rev-vdW-DF2//r2SCAN+rVV10 gives the reaction O-H* + Ge2H6 → O-GeH3* + GeH4 on amorphous HfO2 with 6.7 OH per nm² (1.19 nm² cell) (remark: r2SCAN+rVV10 missed its lab check on barriers; a higher saddle may lie on the way; an approximate top, which may be no true saddle; one patch of a glass that a learned potential made) a transition-state energy relative to the adsorbed state of 0.99 eV and a transition-state level, with the zero of energy at the separated reactants of 0.49 eV.